Simulation summary

OsCdBr6 (R-3, no. 148) was studied in v2-sregTM (remark: doubtful: the cells may be in different spin or electronic states, so their differences needn't come from the stated change), where its density of states N(E) averaged over approximately E_F ± 0.2 eV equals 0.958 states/eV per atom.
Within vdW-DF-cx, ZnCuAs (P63mc, no. 186) (biaxially strained by -3% in the (11-20) plane) is found to have a density of states N(E) averaged over approximately E_F ± 0.2 eV of 0.084 states/eV per atom.
Within PBEsol+SOC, CuLaO3 (Pm-3m, no. 221) is found to have a density of states N(E) averaged over approximately E_F ± 0.2 eV of 0.225 states/eV per atom.
Within BLYP, Co4IrZr (F-43m, no. 216) (ε_[001] = +0.5%, uniaxial) is found to have a density of states N(E) averaged over approximately E_F ± 0.2 eV of 1.266 states/eV per atom, a near-E_F spin polarization of -64.92 % and a highest spin magnetic moment among all atomic sites of 1.425 μ_B.
Within r2SCAN meta-GGA, TiZr4LuGe4 (P4/m, no. 83) is found to have a density of states N(E) averaged over approximately E_F ± 0.2 eV of 0.865 states/eV per atom, a Hill shear modulus of 77.60 GPa, a Hill-averaged Young's modulus of 191.9 GPa, a C11 of 223.2 GPa, a C12 of 73.18 GPa and a C13 of 76.06 GPa.
Zn2CoMn (I4/mmm, no. 139) (P = 3 GPa) was studied in r2SCAN meta-GGA, where its density of states N(E) averaged over approximately E_F ± 0.2 eV equals 0.272 states/eV per atom, its mean Fermi speed equals 7.111 10⁵ m/s, its near-E_F spin polarization equals -9.70 %, its highest spin magnetic moment among all atomic sites equals 3.646 μ_B and its orbital magnetic moment μ_L of the most magnetic species equals 0.007 μ_B.
Within r2SCAN meta-GGA, Rh4VHf3 (I4/mmm, no. 139) (using the Nb3VRh4 cell parameters) is found to have a density of states N(E) averaged over approximately E_F ± 0.2 eV of 0.807 states/eV per atom and a near-E_F spin polarization of 7.25 %.
Ni3CoGe2 (P4mm, no. 99) (biaxially strained by +1.6% in the (001) plane) was studied in DFT (PBEsol), where its density of states N(E) averaged over approximately E_F ± 0.2 eV equals 0.716 states/eV per atom, its total energy per atom referenced to zero strain equals 4.692 meV atom⁻¹ and its average in-plane stress (tensile positive) equals 3.874 GPa.
Within DFT-LDA, GaRhLi2 (F-43m, no. 216) is found to have a density of states N(E) averaged over approximately E_F ± 0.2 eV of 0.317 states/eV per atom and a mean Fermi speed of 7.942 10⁵ m/s.
Within HSE06 hybrid DFT, VSn (P213) (on the lattice of VGe) is found to have a density of states N(E) averaged over approximately E_F ± 0.2 eV of 0.327 states/eV per atom, a Hill shear modulus of 39.28 GPa, a Hill-averaged Young's modulus of 113.5 GPa, a C11 of 397.3 GPa, a C12 of 309.9 GPa and a C44 of 36.59 GPa.
Within HSE06 hybrid DFT, SnIn2Ni6Sb (P-6m2, no. 187) is found to have a density of states N(E) averaged over approximately E_F ± 0.2 eV of 0.382 states/eV per atom.
MoCo2Ni (I4/mmm) was studied in DFT (PBEsol), where its density of states N(E) averaged over approximately E_F ± 0.2 eV equals 1.214 states/eV per atom and its mean Fermi speed equals 2.220 10⁵ m/s.
Within r2SCAN meta-GGA, ordered TiSi0.5Ge0.5 (C2/m, no. 12) is found to have a density of states N(E) averaged over approximately E_F ± 0.2 eV of 0.516 states/eV per atom.
Within v2-sregTM, Pt7Ge (Fm-3m, no. 225) is found to have a density of states N(E) averaged over approximately E_F ± 0.2 eV of 1.089 states/eV per atom.
Within BEEF-vdW, GaV3N (Cmcm, no. 63) is found to have a density of states N(E) averaged over approximately E_F ± 0.2 eV of 0.818 states/eV per atom.
Ni5GeAs (P4/mmm, no. 123) was studied in OFR2, where its density of states N(E) averaged over approximately E_F ± 0.2 eV equals 0.606 states/eV per atom.